First-principles data

Li4SO [P4/mmm, #123] by PBEsol → maximum phonon frequency at Γ (simulation cell) 651.2 cm⁻¹